Computed values

- Nb5MnPt4 (P4/mmm, no. 123): PET-OMat-S (machine-learned potential) lowest optical phonon at the zone centre (negative if imaginary) 32.00 cm⁻¹
- Ta2W6NbCo (Amm2): MACE-MPA-0 (machine-learned potential) lowest optical phonon at the zone centre (negative if imaginary) 61.57 cm⁻¹
- Ti2Ni2Au (P4/mbm): EAM (force field) lowest optical phonon at the zone centre (negative if imaginary) 19.74 cm⁻¹
- TaMo6Cr (Cmmm): GGA-PBEsol lowest optical phonon at the zone centre (negative if imaginary) 141.2 cm⁻¹
- Mg2GaAl3O8 (R3m): GGA-PBEsol lowest optical phonon at the zone centre (negative if imaginary) 211.7 cm⁻¹, mean electronic relative permittivity 3.324, long-wavelength refractive index (mean over directions) 1.823, birefringence (extraordinary less ordinary index) 0.004
- LuZr8 (P6/mmm, no. 191): MACE-MPA-0 (machine-learned potential) lowest optical phonon at the zone centre (negative if imaginary) 59.89 cm⁻¹
- potarite (PdHg) (P4/mmm, no. 123), shear strain of +1.5% between the [100] and [001] directions: GGA-PBEsol lowest optical phonon at the zone centre (negative if imaginary) 124.7 cm⁻¹
- TaMo8 (I4/mmm, no. 139): EAM (force field) lowest optical phonon at the zone centre (negative if imaginary) 112.6 cm⁻¹
- C4H6Cl10Sn4 (P-1, no. 2): rVV10 lowest optical phonon at the zone centre (negative if imaginary) 37.29 cm⁻¹
- Sc4PtCo2Ga (R-3m): PET-OMat-S (machine-learned potential) lowest optical phonon at the zone centre (negative if imaginary) 81.63 cm⁻¹
- HfPd2O6 (P-31m, no. 162): MACE-MPA-0+D3(BJ) (machine-learned potential) lowest optical phonon at the zone centre (negative if imaginary) 147.3 cm⁻¹
- Pt3Se2 (R32, no. 155): HSE lowest optical phonon at the zone centre (negative if imaginary) 98.81 cm⁻¹
- CoNiP (P4/nmm, no. 129): MACE-MPA-0 (machine-learned potential) lowest optical phonon at the zone centre (negative if imaginary) 106.0 cm⁻¹
- Ti2W5 (C2/m, no. 12): EAM (force field) lowest optical phonon at the zone centre (negative if imaginary) 110.0 cm⁻¹
- Li3NbSeTe3 (R3m, no. 160): MACE-MPA-0+D3(BJ) (machine-learned potential) lowest optical phonon at the zone centre (negative if imaginary) 23.03 cm⁻¹
- V2CrB6 (P6/mmm, no. 191): MACE-MPA-0 (machine-learned potential) lowest optical phonon at the zone centre (negative if imaginary) 213.1 cm⁻¹